Computed values

We ran DD-r²SCAN on a S atom occupying a N lattice site adjacent to a Li atom occupying a Ga lattice site in gallium nitride GaN (spin magnetic moments of 1 and 0 μB in charge states 0 and -1, respectively) (remark: the carrier changes its orbital on the way; from an extrapolated curve; such barriers missed their lab check, and real ones can be far lower) and found that its classical hole capture barrier at charge -1 from the configuration coordinate diagram is 0.09 eV.

When Y on Ti's site in anatase TiO2 in I41/amd (net spin 1 μB at charge 0 and 0 μB at charge -1) is calculated with HISS (remark: the same atoms are lower as another defect; such barriers missed their lab check, and real ones can be far lower), the classical e⁻ capture barrier (CCD curve crossing, q_initial = 0) is 0.25 eV and the Marcus electron-capture barrier, q = 0 is 0.21 eV.

We ran r2SCAN on interstitial O in monoclinic ZrO2 in P21/c (net spin 0 μB at charge +2 and 1 μB at charge +1) (remark: one charge is never the lowest (negative U); the host also self-traps holes; such barriers missed their lab check, and real ones can be far lower) and found that its classical hole capture barrier at charge +1 from the configuration coordinate diagram is 0.30 eV.

When a vanadium atom occupying a Si lattice site adjacent to an As atom occupying a Si lattice site in 4H-SiC in P6₃mc, hexagonal (first defect on the hexagonal (h) and second on the cubic (k) Si site, net magnetic moment 1 μB when the charge is +1 and 2 μB when it is 0) is calculated with HISS (remark: from an extrapolated curve; such barriers missed their lab check, and real ones can be far lower), the classical hole capture barrier at charge 0 from the configuration coordinate diagram is 0.79 eV.

When a vacant Ga site adjacent to a Si atom occupying a Ga lattice site in indium gallium zinc oxide InGaZnO₄ in P2/m, monoclinic (ordered-cation model, N↑ − N↓ equivalent to 1 μB at q = +1 and 0 μB at q = 0) is calculated with HISS (remark: one charge is never the lowest (negative U); from an extrapolated curve; such barriers missed their lab check, and real ones can be far lower), the classical hole capture barrier at charge 0 from the configuration coordinate diagram is 0.07 eV.

When Al on Si's site next to interstitial H in β-Si3N4 in P63/m (net spin 0 μB at charge 0 and 1 μB at charge -1, in a metastable form at charge 0) is calculated with HISS (remark: a lower electronic state was found; one charge is never the lowest (negative U); the carrier changes its orbital on the way; one vibration describes it poorly; from an extrapolated curve; such barriers missed their lab check, and real ones can be far lower), the classical e⁻ capture barrier (CCD curve crossing, q_initial = 0) is 0.33 eV, the Marcus electron-capture barrier, q = 0 is 0.37 eV and the Marcus activation energy for hole capture by the defect in charge state -1 is 0.09 eV.

When a vacant O site adjacent to a Hf atom occupying a Ga lattice site in monoclinic Ga₂O₃ (Ga site: 6-fold O coordination, mean distance 2.00 Å, O site: 3-fold Ga coordination, mean distance 1.87 Å, net moment 1 μB (q = +2) and 0 μB (q = +1), metastable geometry for q = +2) is calculated with r2SCAN (remark: one charge is never the lowest (negative U); the pair isn't bound at some charges; from an extrapolated curve; such barriers missed their lab check, and real ones can be far lower), the classical e⁻ capture barrier (CCD curve crossing, q_initial = +2) is 0.20 eV and the Marcus electron-capture barrier, q = +2 is 0.25 eV.

When a Rh atom occupying an In lattice site in bixbyite In₂O₃ in Ia3̄, cubic (In site with 6 O ligands, mean bond length 2.18 Å, net spin moment 1 μB when the charge is +1 and 0 μB when it is 0) is calculated with r2SCAN (remark: such barriers missed their lab check, and real ones can be far lower), the classical e⁻ capture barrier (CCD curve crossing, q_initial = +1) is 0.00 eV and the Marcus electron-capture barrier, q = +1 is 0.01 eV.